Computed values

| Compound | Space group | System | Theory | Result |
|---|---|---|---|---|
| Cs8Ta8Si8PoS39 | P1 | - | HSEsol | volume 26.0 Å³/atom |
| Ta₇V₃O₂₀ | No. 65 | neutral v_O center | DFT-r2SCAN | change of the net moment by a vacancy 2 μB |
| KNa3Pb4Te2Se4 | R-3m | - | r2SCAN+rVV10 | magnetic moment 0.00 μB/atom |
| La₂W₂O₉ | No. 60 | - | DFT-HSE06 | computed least direct gap 3.70 eV |
| Sr₃MgCdAs₂Se₂ | No. 10 | - | DD-RSH-CAM with spin-orbit coupling | computed band gap 2.15 eV |
| Sr₂BiFeSb₂O₁₂ | No. 149 | - | DFT-r2SCAN | shear modulus 42 GPa; Young's modulus 110 GPa |
| SrMgCl₄ | No. 88 | V_Cl center | the study of a defect in DD-RSH-CAM (with r2SCAN+rVV10's lattice and size correction) | anion vacancy's donor level below the conduction-band bottom, by DD-RSH-CAM 2.06 eV; defect's acceptor level by DD-RSH-CAM, above the valence-band top 6.68 eV; defect's deepest level by DD-RSH-CAM, from the nearer band edge 2.06 eV |
| Ti₅N₆ | No. 67 | - | DFT-r2SCAN | computed band gap 0.00 eV |
| AlTiTe₃Cl | No. 6 | - | r2SCAN+D4 | computed band gap 0.00 eV |
| Li₁₃Zn₁₁N₁₂ | No. 1 | - | DFT-PBEsol | bulk modulus 121 GPa |
| Hf₃ReOs₂N | No. 227 | - | DFT-r2SCAN | formation energy -0.93 eV/atom |
| Cu₁₅O₁₄(O₂) | No. 2 | - | r2SCAN+U+rVV10 | density 6.46 g/cm³; energy above competing phases 43 meV/atom |